Simulation summary

orthorhombic ordered CdS0.25Te0.75 in Pmm2
functional: AM05
theoretical maximum gap around the Fermi energy: 0.460 eV
theoretical energy separation between the highest filled and lowest empty states: 0.460 eV

orthorhombic W2PdPt5 in C222
functional: HSE
density of states within about 0.4 eV of the Fermi energy: 0.427 states/eV per atom

La3RhAu, thin (110)-oriented layer, ~12 Å thick, indexed on the ordered crystal's axes
functional: HSE
density of states within about 0.2 eV of the Fermi energy: 0.853 states/eV per atom

tetragonal UNI in P4/nmm, 2D slab, layer count 1
functional: LDA+U
CBM depth below vacuum: 4.01 eV

orthorhombic Zr2Ti3NbN6 in Pmm2
functional: r²SCAN
length of lattice vector a: 3.105 Å
b lattice parameter: 4.398 Å
cell parameter along the c axis: 9.325 Å

trigonal Ca2Pd6Sn in P-3, Va_Pd^{0} center, 27 atoms per supercell, pure elements as reference
functional: HSE
remark: doubtful: it includes the strain energy of another functional's geometry
formation energy E_f: 1.40 eV

Pb2O3 in P21/c, (001) surface, 3.6 Å film
functional: HISS
theoretical E_g^dir: 2.493 eV

tetragonal V4Rh5(110) surface in I4/mmm, thickness t = 11.3 Å
functional: r2SCAN+D3(BJ)
density of states within about 0.2 eV of the Fermi energy: 0.924 states/eV per atom
spin polarization near E_F: 50.88 %
maximum spin magnetic moment on a single atom: 1.827 μ_B

rhombohedral HoCsSe2 in R-3m
functional: HSE
maximum spin magnetic moment on a single atom: 3.950 μ_B

tetragonal In4AlP3Sb2(100) surface in I-4m2, thickness t = 6.4 Å
functional: r²SCAN
CBM depth below vacuum: 4.57 eV

Cd3Zn2S2Te3 in Cm, neutral H interstitial, 30-atom cell, from the pure elements
functional: LDA
remark: doubtful: it includes the strain energy of another functional's geometry
formation energy E_f: 0.59 eV

Cd2Hg4STe5 in P3m1, neutral S-on-Te antisite (site 5 of 5), 36-atom cell, from the pure elements
functional: LDA
remark: doubtful: it includes the strain energy of another functional's geometry
formation energy E_f: 0.23 eV

Pt2Pd3Cu in P4/mmm
functional: HSE
density of states within about 0.2 eV of the Fermi energy: 0.889 states/eV per atom

hexagonal IrB3(11-20) surface in P-6m2, thickness t = 5.8 Å
functional: GGA-PBEsol
remark: doubtful
density of states within about 0.2 eV of the Fermi energy: 0.391 states/eV per atom

stannite Cu2CdSnS4 in I-42m
functional: HSE
theoretical energy separation between the highest filled and lowest empty states: 1.013 eV

chalcopyrite ZnSiP2 in I-42d, Pt substituting for Zn, 25% Pt
functional: GGA-PBEsol
remark: doubtful
cell spin magnetic moment: 0.164 μ_B
maximum spin magnetic moment on a single atom: 0.036 μ_B

monoclinic YCrO4F in C2/m, Va_Cr^{0} center, supercell size: 28 atoms
functional: HSE
average outward displacement of the defect's nearest neighbors: -0.733 Å
displacement d_max of the most displaced host atom: 1.864 Å

tetragonal SrGaSi in I4_1md, Ba_Sr center, 1 out of 10
functional: GGA-PBEsol
density of states within about 0.4 eV of the Fermi energy: 0.438 states/eV per atom

tetragonal ordered Sr0.5Ca0.5Te2 in P4/nbm
functional: GGA-PBEsol
formation energy: -1.09 eV/atom

rhombohedral KClF2(11-20) surface in R-3m, thickness t = 8.6 Å
functional: r²SCAN
surface energy σ: 0.18 J m⁻²

tetragonal BaMg2Si2 in I4/mmm
functional: LDA
density of states within about 0.2 eV of the Fermi energy: 0.306 states/eV per atom

rhombohedral Hf2RuAl3 in R-3m, Al_Ru^{0} center, supercell size: 24 atoms
functional: GGA-PBEsol
density of states within about 0.4 eV of the Fermi energy: 0.710 states/eV per atom

orthorhombic Hf2Zr4Sn2Ge in Amm2
functional: WC
density of states within about 0.4 eV of the Fermi energy: 0.586 states/eV per atom

Hf2Ir5Pt in Pbam, neutral Ir vacancy (site 1 of 3), 32-atom cell, from the pure elements
functional: PET-MAD-S 1.6 (machine-learned potential)
formation energy E_f: 2.52 eV

tetragonal TiCu3S4 in I-42m, Va_Ti^{0} center, 32 atoms per supercell, pure elements as reference
functional: GGA-PBEsol
formation energy E_f: 5.44 eV

monoclinic RbCaVI2Cl4 in C2
functional: GGA-PBEsol
maximum spin magnetic moment on a single atom: 1.867 μ_B
alloy formation enthalpy from the P312 parent compounds RbCaVCl6 and RbCaVI6: -11.35 meV atom⁻¹

ullmannite-type IrSbSe, Fe_Ir center, 1 out of 8
functional: r²SCAN
substitution energy E_sub: 1.52 eV

monoclinic Pb6S2SeTe3(010) surface in C2/m, thickness t = 13.2 Å
functional: LDA
remark: doubtful: it includes the strain energy of another functional's geometry
surface energy σ: 0.43 J m⁻²

trigonal Pt2Al3 in P-3m1, Zn_Al center (11-fold site), 1 out of 27
functional: r²SCAN
length of lattice vector a: 4.207 Å
cell parameter along the c axis: 5.199 Å
mean distance between the dopant and its 11 nearest neighbours: 2.803 Å
per-atom volume change ΔV/V_0: 0.013 %

monoclinic TaPtSe3Te in Cm, 2D slab, 4L
functional: MS0
remark: doubtful
electron work function: 4.30 eV

In4AlPAs4 in I-4m2, (100) surface, 6.3 Å film
functional: HSE
average nearest-neighbor distance: 2.557 Å
film thickness measured between the outermost atomic centers: 4.810 Å
shortest interatomic distance: 2.450 Å

orthorhombic CdHg4STe4(100) surface in Imm2, thickness t = 9.0 Å
functional: HSE12s
E_vac − E_VBM: 5.64 eV